film of bcc Nb (110) on rhombohedral NdAlO3 (11-20), fit 3 | r2SCAN+rVV10 (remark: this method failed a lab check: work of separation) | work of separation 1.96 J/m²
film of orthorhombic NiSi (001) on TiO2 (100) (P4_2/mnm) | r2SCAN+rVV10 (remark: this method failed a lab check: work of separation) | work of separation 1.26 J/m²
WSe2 (2L) | r2SCAN+rVV10 (remark: this method failed a lab check: work of separation) | work of separation 0.354 J/m²
RuTi/a-Al2O3 | DFT-r2SCAN (remark: a learned potential made the glass) | work function of the parted electrode 3.55 eV | unrelaxed work of separation 2.98 J/m²
film of rock-salt ThP (100) on cubic ZnSe (110) | r2SCAN+rVV10 (remark: this method failed a lab check: work of separation) | work of separation 0.611 J/m²
cubic SrSe (100) on delafossite CuCrO2 (11-20) | r2SCAN+rVV10 with HSE06 band edges | valence offset (film less substrate) -0.0464 eV | conduction offset (film less substrate) -0.367 eV
P21/m TaSe3(001) on Pca21 HfO2(110) | r2SCAN+rVV10 (remark: this method failed a lab check: work of separation) | work of separation 0.579 J/m²
film of cubic Ge (110) on orthorhombic CaH2 (011), fit 2 | r2SCAN+rVV10 | work of separation 1.34 J/m² | shortest distance across 1.63 Å | interface dipole 1.80 eV
tetragonal HgCdTe2 (100) [zincblende (110)] on cubic ZnS (110) | r2SCAN+rVV10 with HSE06 band edges | valence offset (film less substrate) 1.26 eV | conduction offset (film less substrate) -1.71 eV
KTaO3/KNbO3 heterostructure, pseudomorphic on SrTiO3(001) | a dielectric-dependent hybrid + SOC | hole barrier from the first layer into the second -0.199 eV | computed first layer's gap 3.85 eV | computed second layer's gap 2.98 eV
In0.1875Ga0.8125As/In0.375Ga0.625As0.875P0.125 heterostructure, pseudomorphic on GaAs(001) | HSE06 + SOC | electron barrier from the first layer into the second -0.0674 eV | hole barrier from the first layer into the second -0.0115 eV | computed first layer's gap 1.03 eV | computed second layer's gap 0.956 eV
tetragonal YSi2 (001) contact on tetragonal LaCuOSe (101), fit 3 | r2SCAN+rVV10 with HSE06 band edges (remark: this method failed a lab check: a barrier's change between two metals on one substrate) | electron barrier 1.63 eV | hole barrier 0.995 eV
Ni5O6 (C2/m) | DFT-r2SCAN | largest atomic moment 1.56 μB | magnetisation 0.00 T | lead of parallel spins over the best other order -89 meV per magnetic atom
α-Al (110) contact on chalcopyrite ZnSnSb2 (110), fit 3 | r2SCAN+rVV10 with HSE06 band edges (remark: this method failed a lab check: a barrier's change between two metals on one substrate) | electron barrier 0.311 eV | hole barrier 0.0507 eV
LiGeTe2 (P-1) | DFT-r2SCAN | volume 29.3 Å³/atom
Sc2Pd3 (Cmcm) | DFT-r2SCAN | formation energy -0.89 eV/atom
Sr3Lu4O9(01-15) surface (R32) | DFT-r2SCAN | surface energy 1.19 J/m2
film of cubic CoSi2 (111) on tetragonal Fe2B (101) | r2SCAN+rVV10 | work of separation 3.65 J/m² | shortest distance across 2.06 Å | contact potential 1.01 eV
film of monoclinic ZrS3 (001) on orthorhombic Al4CO4 (110) | r2SCAN+rVV10 | work of separation 0.238 J/m² | shortest distance across 2.59 Å | interface dipole -0.830 eV
NaCdAlF6 (Pnma) | DFT-r2SCAN | computed band gap 5.66 eV
film of half-Heusler LiZnP (110) on tetragonal CuInSe2 (110) | r2SCAN+rVV10 | work of separation 1.28 J/m² | shortest distance across 2.27 Å | interface dipole -0.779 eV
cubic GeTe (100) on cubic Ge (100) | r2SCAN+rVV10 with HSE06 band edges | valence offset (film less substrate) 0.538 eV | conduction offset (film less substrate) 0.148 eV
Pb (111) coating on Mo2N (001) | r2SCAN+rVV10 | work of separation 1.70 J/m² | work of adhesion (at most twice the metal's surface energy) 0.931 J/m² | contact angle 0 degrees | spacing 2.40 Å
film of cubic RuSi (110) on monoclinic SrAl4O7 (001) | r2SCAN+rVV10 | work of separation 1.38 J/m² | shortest distance across 1.70 Å | interface dipole 1.77 eV
In0.1875Ga0.8125As0.8125Sb0.1875/GaAs on Al0.0625Ga0.9375As(001) | HSE06 + SOC | electron barrier from the first layer into the second 0.146 eV | hole barrier from the first layer into the second 0.347 eV | computed first layer's gap 0.809 eV | computed second layer's gap 1.30 eV
film of fcc Pt (100) on orthorhombic BaSiO3 (001) | r2SCAN+rVV10 | shortest distance across 2.10 Å | interface dipole 2.64 eV
rhombohedral Bi2Se3 (0001) on cubic SrCl2 (111) | r2SCAN+rVV10 with HSE06 band edges | valence offset (film less substrate) 2.16 eV | conduction offset (film less substrate) -4.26 eV
film of spinel MgSc2S4 (100) on kesterite Cu2ZnSnS4 (100), fit 2 | r2SCAN+rVV10 | work of separation 1.18 J/m² | shortest distance across 2.09 Å | interface dipole 1.14 eV
film of orthorhombic Ag3Sn (001) on trirutile ZnSb2O6 (100) | r2SCAN+rVV10 | shortest distance across 2.09 Å | interface dipole -1.95 eV
CaZnOS (P63mc) | an estimate of the branch point (r2SCAN) | height of the branch point above the valence-band top 1.96 eV
CdPSe3 on GeSe | r2SCAN+rVV10 with HSE06 band edges | electron barrier from the lower sheet into the upper -0.670 eV
sulvanite-type Cu3VSe4 (110) on tetragonal BaTiO3 (110), fit 2 | r2SCAN+rVV10 with HSE06 band edges | valence offset (film less substrate) 2.18 eV | conduction offset (film less substrate) 0.590 eV